Simulation summary

near-interface N dangling bond with mixed back bonds (two Ga, one Al) for Si3N4 on polar-oriented Al0.25Ga0.75N, 0.8 Å into the Al0.25Ga0.75N from interface 2, the N face, (000-1), of Al0.25Ga0.75N against Si3N4, total charge 0, reaction: N• + H2 → N-H + H
functional: r2SCAN+rVV10
remark: one path at one site in one model; the released atom ends up bonded, not free; not checked against measurements
energy of the reaction-path starting point relative to the neutral dangling bond and H2 at infinite separation: 0.00 eV
energy of the final state with respect to the neutral dangling bond plus free H2: -0.53 eV
total-energy change from separated reactants to separated products: -0.19 eV

Si3≡C• dangling bond near the SiO2/4H-SiC polar-face interfaces, model 3, 0.7 Å into the 4H-SiC from interface 2, the C face, (000-1), of 4H-SiC against SiO2, total charge 0, reaction: C• + H2 → C-H + H
functional: LC-ωPBE
remark: one path at one site in one model; the same calculation in HSE06 missed its lab check
energy of the reaction-path starting point relative to the neutral dangling bond and H2 at infinite separation: 0.13 eV
energy of the transition state with respect to the neutral dangling bond plus free H2: 0.51 eV
energy of the final state with respect to the neutral dangling bond plus free H2: 0.11 eV
total-energy change from separated reactants to separated products: -0.04 eV

a Si dangling bond (backed by two O and one Si) near the interface of SiO2 on Si(111), 1.4 Å into the amorphous SiO2 from interface 1, total charge 0, reaction: Si• + H2 → Si-H + H
functional: LC-ωPBE
remark: one path at one site in one model; the released atom ends up bonded, not free; an end point may not be fully relaxed; the same calculation in HSE06 missed its lab check
energy of the reaction-path starting point relative to the neutral dangling bond and H2 at infinite separation: 0.14 eV
total-energy change from separated reactants to separated products: 0.61 eV

Ge3≡Ge• dangling bond near the GeO2/Ge(001) interface, model 2, 2.3 Å into the Ge from interface 1, total charge 0, reaction: Ge• + H2 → Ge-H + H
functional: r2SCAN
remark: one path at one site in one model; the released atom ends up bonded, not free; not checked against measurements
energy of the reaction-path starting point relative to the neutral dangling bond and H2 at infinite separation: 0.07 eV
energy of the transition state with respect to the neutral dangling bond plus free H2: 1.18 eV
total-energy change from separated reactants to separated products: 1.52 eV

HfO2 over a SiO2 interfacial layer on Si(110), Si dangling bond (backed by three Si, a centre of the Pb family) near the interface, 0.7 Å into the Si from interface 1, the upper (110) face of Si against SiO2, total charge 0, reaction: Si• + H2 → Si-H + H
functional: LC-ωPBE
remark: one path at one site in one model; an end point may not be fully relaxed; the same calculation in HSE06 missed its lab check
energy of the reaction-path starting point relative to the neutral dangling bond and H2 at infinite separation: 0.24 eV
energy of the transition state with respect to the neutral dangling bond plus free H2: 1.15 eV
energy of the final state with respect to the neutral dangling bond plus free H2: 1.03 eV
total-energy change from separated reactants to separated products: 0.98 eV

SiO2 on strained Si0.75Ge0.25(110), lattice-matched in-plane to Si, Si dangling bond (backed by three Si, a centre of the Pb family) near the interface, 0.9 Å into the Si0.75Ge0.25 from interface 1, total charge 0, reaction: Si• + H2 → Si-H + H
functional: r2SCAN
remark: one path at one site in one model; the released atom ends up bonded, not free; the reactants have a lower arrangement; the same calculation in HSE06 missed its lab check
energy of the reaction-path starting point relative to the neutral dangling bond and H2 at infinite separation: 0.24 eV

Ge dangling bond backed by two Ge atoms and one Si atom near the interface of SiO2 on Si0.25Ge0.75(001) at its own lattice constant, 0.5 Å into the Si0.25Ge0.75 from interface 2, total charge 0, reaction: Ge• + H2 → Ge-H + H
functional: HISS
remark: one path at one site in one model; the released atom ends up bonded, not free; the reactants have a lower arrangement; the same calculation in HSE06 missed its lab check
energy of the reaction-path starting point relative to the neutral dangling bond and H2 at infinite separation: 0.70 eV

N3≡Si• dangling bond near the Si3N4/GaN polar-face interfaces, 5.1 Å into the amorphous Si3N4 from interface 2, the N face, (000-1), of GaN against Si3N4, total charge 0, reaction: Si• + H2 → Si-H + H
functional: LC-ωPBE
remark: one path at one site in one model; not checked against measurements
energy of the reaction-path starting point relative to the neutral dangling bond and H2 at infinite separation: 0.41 eV
energy of the transition state with respect to the neutral dangling bond plus free H2: 0.85 eV
energy of the final state with respect to the neutral dangling bond plus free H2: 0.61 eV
total-energy change from separated reactants to separated products: 0.42 eV

a Si dangling bond (backed by three C) near the interface of Al2O3 on 4H-SiC(0001), 0.9 Å into the 4H-SiC from interface 1, the Si face, (0001), of 4H-SiC against Al2O3, total charge 0, reaction: Si• + H2 → Si-H + H
functional: r2SCAN+rVV10
remark: one path at one site in one model; the H2 is bound to the site; the same calculation in HSE06 missed its lab check
energy of the reaction-path starting point relative to the neutral dangling bond and H2 at infinite separation: 0.76 eV
total-energy change from separated reactants to separated products: 0.87 eV

near-interface Si dangling bond (back bonds: 2 Si, 1 O) in HfO2 on Si(001), 0.6 Å into the Si from interface 2, the lower (001) face of Si against HfO2, total charge 0, reaction: Si• + H2 → Si-H + H
functional: HISS
remark: one path at one site in one model; the released atom ends up bonded, not free; the same calculation in HSE06 missed its lab check
energy of the reaction-path starting point relative to the neutral dangling bond and H2 at infinite separation: 0.22 eV
energy of the transition state with respect to the neutral dangling bond plus free H2: 0.95 eV
energy of the final state with respect to the neutral dangling bond plus free H2: 0.26 eV
total-energy change from separated reactants to separated products: 0.87 eV